{"formula": "amorphous phase of InGaZnO₄ (270 K/ps quench)", "case": "Zn atom (bonded to 4 O; 3.23 Å from the defect) at an O vacancy (charge +2; the missing O was bonded to 1 In, 1 Ga and 2 Zn; nearest metals In at 2.4 Å, Zn at 2.4 Å, Ga at 2.6 Å, Zn at 3.0 Å and Zn at 3.2 Å)", "xc": "HSE06 on r2SCAN geometries", "remark": "such values missed their lab check; a learned potential made the glass", "quadrupole coupling C_Q of ⁶⁷Zn [MHz]": -21.1}
{"formula": "the Al adatom on fcc Al(110)", "case": "ideal cut", "xc": "PBEsol", "remark": "the same calculation in r2SCAN missed its lab check; this ideal face wouldn't be stable in equilibrium", "migration barrier (along [-110]) [eV]": 0.47, "migration barrier (across [-110]) [eV]": 0.52}
{"formula": "α-cristobalite SiO2(101) with 4.9 single silanols per nm²", "case": "intact adsorbed GaMe3, coverage 0.61 per nm²", "xc": "r2SCAN on r2SCAN+rVV10 geometries", "shift of the vacuum level by the adsorbate (relative to the adsorbate-free surface) [eV]": -0.01}
{"formula": "a-In–Ga–Zn–O with cation ratio In:Ga:Zn = 2:1:3", "case": "H atom (neighbours Zn at 1.61 Å (which has 3 O), Zn at 1.86 Å (4 O), Zn at 2.12 Å (4 O); nearest O at 2.37 and 2.40 Å) at interstitial H (charge -1; as H on metal; nearest metals Zn at 1.6 Å, Zn at 1.9 Å, Zn at 2.1 Å, Zn at 2.3 Å and Zn at 3.0 Å)", "xc": "r2SCAN", "remark": "such values missed their lab check, which had only other elements; a learned potential made the glass; usually not the lowest form at this charge", "quadrupole coupling C_Q of ²H [MHz]": 0.049, "field-gradient asymmetry η": 0.44}
{"formula": "phosphorus impurity at the CSL Σ5 (210)[001] symmetric tilt boundary in fcc copper", "case": "most energetically favourable interstice, solute density of one atom per 0.86 nm²", "xc": "r2SCAN", "remark": "this method missed its lab check", "segregation energy from a substitutional site in bulk Cu (negative if bound) [eV]": -0.72}
{"formula": "c-Si", "case": "interstitial manganese atom (Mnᵢ), charge +2, spin 5/2, about Td symmetry, nucleus: Si with 4 Si at 2.35 Å, 4.82 Å from the atom with the most spin, mean of 4 alike", "xc": "HSE06", "remark": "the isotropic part lacks core polarization", "isotropic ²⁹Si hyperfine coupling a [MHz]": -2.27, "axial ²⁹Si hyperfine coupling b (A∥ = a + 2b) [MHz]": -0.63}
{"formula": "gaseous ZrCl4(PMe3)⁻", "case": "doublet, anion of: tetrachloro(trimethylphosphine)zirconium", "xc": "ωB97X-D3(BJ)", "shortest Zr-Cl distance (center to ligand) [Å]": 2.454, "longest Zr-Cl distance (center to ligand) [Å]": 2.474, "Zr-P distance [Å]": 2.671, "smallest Cl-Zr-Cl angle [degrees]": 94, "largest Cl-Zr-Cl angle [degrees]": 131, "smallest Cl-Zr-P angle [degrees]": 78}
{"formula": "Ir(111), with a quarter layer of O in fcc hollows (2×2)", "case": "I atom (bonded to 3 Ir of the surface; accepting an H bond from O) of reacted HI (split into I (on Ir) and H (on O)), coverage 0.98 per nm²", "xc": "RPBE ΔSCF on r2SCAN+rVV10 geometries", "remark": "not checked against measurements; other products may be lower", "core-level I 3d5/2 binding-energy shift (relative to I bonded to H in gaseous HI, after adding the adsorbate-free surface's work function) [eV]": -2.29}